Simulation summary

Calculations on an O atom (bonded to 4 In at 2.09 to 2.32 Å) in amorphous InGaZnO<sub>4</sub> (a-InGaZnO<sub>4</sub>) (sample 8, generated by quenching, no defect introduced) with r²SCAN with semicore states (remark: such values missed their lab check; a learned potential made the glass) yield a quadrupole coupling C_Q of ¹⁷O of -1.99 MHz.